Simulation summary

Cd₆TeS₃Se₂ [Cm] | PBE+D3 (remark: doubtful: it includes the strain energy of another functional's geometry) | E_mix (ref. Cd₃S₂Se and Cd₃Te₂Se, both Cm): 9.517 meV per atom